Computed values

crystal & theory & remark & result \\
\hline
the reaction CuCl* + SiH3* → Cu* + SiH3Cl* on Cu(111) & rev-vdW-DF2 & the saddle is only one stage's, and another may be higher; DFT didn't follow the whole path & Cu-Cl distance in the transition state (breaking bond) 3.88 Å; Cl-Si distance in the transition state (forming bond) 2.11 Å; magnitude of the transition state's imaginary frequency (rigid slab) 32 cm-1; net Bader charge on the adsorbate in the transition state -0.13 e; zero-point correction to the forward barrier 0.00 eV \\
reaction Al(CH₃)₃* + CuCl* → Al(CH₃)₃Cl* + Cu* on the Al-terminated θ-CuAl₂(001) surface & rev-vdW-DF2 & - & Cu-Cl distance in the transition state (breaking bond) 3.05 Å; Al-Cl distance in the transition state (forming bond) 2.99 Å; magnitude of the transition state's imaginary frequency (rigid slab) 82 cm-1; net Bader charge on the adsorbate in the transition state -1.24 e; zero-point correction to the forward barrier 0.02 eV \\